Computed values

Ir2ZnAl in Fm-3m, (110) surface, 8.5 Å film
functional: PBEsol
work function: 5.07 eV

MgZr9In2 in P4/mmm, neutral H interstitial, 24-atom cell, from the pure elements
functional: PBEsol
formation energy E_f: -0.86 eV

Pt5Mo in Cmmm
functional: EAM (force field)
modulus of rigidity (Hill average): 51.68 GPa
polycrystalline Young's modulus (Hill): 144.9 GPa
isotropic Poisson ratio (VRH): 0.402
polycrystalline P-wave velocity: 4.020 km s⁻¹
isotropic aggregate V_S: 1.628 km s⁻¹
θ_D^el: 221.5 K

BiCuS2 in R-3m
functional: HSEsol
theoretical minimum direct band gap: 2.308 eV
expt.: BiCuS2 (Pnma): band gap 1.65 eV

Sc2GeSe in P4/mmm
functional: TM
density of states within about 0.4 eV of the Fermi energy: 0.275 states/eV per atom

Al2O3 in P21/c
functional: GW (G₀W₀@HSE06)
theoretical largest energy gap near the Fermi level: 7.471 eV
theoretical HOMO-LUMO gap: 7.471 eV
expt.: Al2O3 (α, R-3c): band gap 8.7 eV (single crystal)

rock salt BaPo
functional: sX-LDA
theoretical minimum direct band gap: 2.124 eV

GaMnGe in P4/nmm, Rh substituting for Ge, substituted fraction x = 1/8
functional: PET-OMat-S (machine-learned potential)
substitutional energy: -0.10 eV

Mo3WS4Te4 in Pmm2, neutral Te vacancy defect (next to 2 Mo and 1 W), 24-atom simulation cell
functional: vdW-DF2
theoretical HOMO-LUMO gap: 0.177 eV

MgCa2Se3 in Immm
functional: HSE06
theoretical largest energy gap near the Fermi level: 3.258 eV
theoretical HOMO-LUMO gap: 3.258 eV

Pt4Ti4Ge3Si in Cm, neutral Pt-on-Ge antisite defect (site 1 of 3), 36-atom simulation cell
functional: r2SCAN
remark: doubtful
cell spin magnetic moment: 2 μB

La2Sb (101) in P4/nmm, 8.2-Å-thick slab
functional: HSE06
remark: doubtful: it includes the strain energy of another functional's geometry
surface formation energy: 0.94 J m⁻²

Sn2PbS2Se (100) in Cmc21, 11.3-Å-thick slab
functional: r2SCAN
E_vac − E_CBM: 3.50 eV

NbLaSi3 in P63/mmc, neutral native Nb interstitial, 30-atom supercell, elemental reference states
functional: PBEsol
formation energy E_f: 4.05 eV

CrWB (100) in Immm, 4.6-Å-thick slab
functional: PBEsol
density of states within about 0.2 eV of the Fermi energy: 1.099 states/eV per atom

YPtAu2 in I4/mmm
functional: PBEsol
density of states within about 0.2 eV of the Fermi energy: 0.355 states/eV per atom
average band velocity magnitude at E_F: 6.120 10⁵ m/s

RhLa3Se2, (001) thin film, ca. 9 Å thick, in the ordered crystal's own setting
functional: r2SCAN
density of states within about 0.2 eV of the Fermi energy: 0.763 states/eV per atom

CoTaZrSi2 (100) in I-4m2, 7.5-Å-thick slab
functional: PBEsol
surface formation energy: 2.07 J m⁻²

zinc blende InP (110) in F-43m, 14.5-Å-thick slab
functional: HSE12s
theoretical minimum direct band gap: 1.753 eV
expt.: bulk InP (cubic, F-43m): band gap 1.34 eV (293 K)

CoMn2 in I41/amd
functional: PBEsol
remark: not the ground state; doubtful
volume per atom: 10.4 Å^3/atom

ZnHg5SeTe5 in P1, neutral Hg vacancy defect (site 2 of 5), 36-atom supercell, elemental reference states
functional: r2SCAN
formation energy E_f: 1.45 eV

Sb2S3, neutral Sb vacancy defect (3-fold site) in a sheet, 30-atom simulation cell
functional: HSE03
remark: doubtful
E_vac − E_CBM: 5.19 eV

Au5Hf3 in P4/mmm
functional: LDA
remark: doubtful: it includes the strain energy of another functional's geometry
formation energy from the elements: -0.59 eV/atom

Tl3OAt in P63/mmc
functional: PBEsol
C13: 11.26 GPa
C33: 55.82 GPa
C44: 11.28 GPa
isotropic Poisson ratio (VRH): 0.267
polycrystalline P-wave velocity: 2.065 km s⁻¹
isotropic aggregate V_S: 1.164 km s⁻¹

AuRbS2 (101) in P4/mbm, 14.5-Å-thick slab
functional: HSE12s
valence band maximum below the vacuum level: 4.78 eV

Al2MgSe4 in I-4, I substituting for Se, substituted fraction x = 1/20
functional: PBEsol
substitutional energy: 2.08 eV

Zn4Ag3CuLi in Imm2
functional: PBEsol
formation energy from the elements: -0.09 eV/atom

Bi2O2Se in I4/mmm, Ru substituting for Bi, 10% Ru substitution
functional: r2SCAN
cell spin magnetic moment: 1 μB
max. atomic spin moment m_s: 0.980 μB

Ru3Pd3Al5Ga in Cmm2
functional: PET-OMAD-S (machine-learned potential)
formation energy from the elements: -0.80 eV/atom

ZnIr3Fe2 (101) in P4/mmm, 10.4-Å-thick slab
functional: LDA
work function: 4.44 eV

Sc2AsSe in P4/mmm, neutral As-on-Sc antisite defect (next to 4 As and 2 Se), 32-atom supercell, elemental reference states
functional: BEEF-vdW
formation energy E_f: 4.38 eV

Ru2CoCuAl2 in P4/mmm, (101) surface, 8.3 Å film
functional: SG4
work function: 4.16 eV